{"formula": "Au₂Zn₂In", "sg": "I4/mmm", "xc": "r²SCAN", "bare intraband plasma frequency ħω_p [eV]": 7.13, "minimum unscreened plasma energy over polarizations [eV]": 6.28, "lowest plasmon frequency [eV]": 9.43, "localized surface plasmon resonance quality factor −ε1/ε2 at 633 nm": 0.92, "opaque-surface solar absorptance α_sol [%]": 22, "light transmittance τv of a 10 nm layer [%]": 19}
{"formula": "Pd5Pt4Si4", "sg": "I4/m", "xc": "r²SCAN", "closest Pt–Si contact distance [Å]": 2.41, "closest Pd–Si contact distance [Å]": 2.50}
{"formula": "Zr₄CoAu", "sg": "P4/mcc", "xc": "r²SCAN", "heat of formation [eV per atom]": -0.29}
{"formula": "KLiO", "sg": "Cmce", "xc": "r2SCAN shifted to the HSE06 gap", "long-wavelength index of refraction": 1.66, "high-frequency dielectric constant": 2.76, "n at 589 nm": 1.69, "optical birefringence (λ → ∞)": 0.121, "Δn at 589 nm": 0.135, "Abbe number Vd": 30}
{"formula": "HfTi2NiCu2Al3", "sg": "Amm2", "xc": "r²SCAN", "stiffness coefficient c44 [GPa]": 68.1, "stiffness coefficient c55 [GPa]": 123, "stiffness coefficient c66 [GPa]": 111}
{"formula": "Na₂SrGdF₈", "sg": "I4̄m2", "xc": "r²SCAN", "cell volume per atom [Å^3/atom]": 14.2}
{"formula": "Nb₃SiN", "sg": "Cmcm", "xc": "r²SCAN", "resistivity–mean free path product along the worst axis [×10⁻¹⁶ Ω m²]": 36.6}
{"formula": "Y₆C₂S", "sg": "C2/m", "xc": "r²SCAN", "free-carrier plasma frequency [eV]": 2.33, "rms band velocity at the Fermi level [×10⁵ m/s]": 3.06, "figure of merit ρ0λ [×10⁻¹⁶ Ω m²]": 29.2, "minimum plasma frequency [eV]": 1.04, "maximum Drude plasma frequency [eV]": 3.32, "resistivity × MFP along the best axis [×10⁻¹⁶ Ω m²]": 14.9}
{"formula": "RbNaCo2Cl6", "sg": "C2/c", "xc": "r2SCAN+U+rVV10", "cell volume per atom [Å^3/atom]": 24.9}
{"formula": "CmTaO₄", "sg": "P2/c", "xc": "r²SCAN", "⟨V_Bader⟩(Cm) [Å^3]": 16.3, "mean atoms-in-molecules (AIM) basin volume for Ta [Å^3]": 9.6, "mean atoms-in-molecules (AIM) basin volume for O [Å^3]": 13.2}
{"formula": "YCu₅Zn₇", "sg": "Imm2", "xc": "r²SCAN", "free-carrier plasma frequency [eV]": 4.84, "rms band velocity at the Fermi level [×10⁵ m/s]": 5.26, "figure of merit ρ0λ [×10⁻¹⁶ Ω m²]": 12.1, "minimum plasma frequency [eV]": 4.71, "maximum Drude plasma frequency [eV]": 5.03, "resistivity × MFP along the best axis [×10⁻¹⁶ Ω m²]": 11.1}
{"formula": "BaNb2O3(PO4)2", "sg": "R-3c", "xc": "r²SCAN", "me* (∥ ab) [m0]": 2.1}